First-principles data

PbSnS$_2$ (No. 38), under biaxial strain of +1% in the (001) plane, other dimensions fixed | rSCAN | m$_e$*: 0.22 mₑ
Si$_3$Ge$_4$ (No. 12), under an applied pressure of 1 GPa | HSE | calculated lowest direct band-gap energy E$_{dir}$: 1.577 eV
YTaO4 (P-4m2) | GGA-PBEsol (remark: doubtful) | m$_e$*: 0.65 mₑ
TlYbS$_2$ (No. 194) | SCAN+rVV10 (remark: 4f levels left out) | calculated bandgap: 1.36 eV